First-principles data

r2SCAN+rVV10 gives TlAgCd2Se4 (Cm) a formation energy per atom of -0.45 eV atom⁻¹.
r2SCAN+D4 gives BPH3F5 (P1) a formation energy per atom of -1.92 eV atom⁻¹.
DFT (r2SCAN) predicts that WCoB2 (Pnma) has a formation energy per atom of -0.29 eV atom⁻¹.
DFT (r2SCAN) predicts that LaCoN3 (C2/m) has a formation energy per atom of -0.61 eV atom⁻¹.